- Cs2K2HfS4 [C222]: DFT-r2SCAN calculated electronic band gap 3.17 eV
- TiRuCo2Si5 [P3m1]: MS2 calculated electronic band gap 0.00 eV
- ZrTiIr4Cu2 [P4/mmm], 8 GPa: SOGGA calculated electronic band gap 0.00 eV
- BaNiPdP4 [I-4m2]: DFT-HSE06 calculated electronic band gap 0.00 eV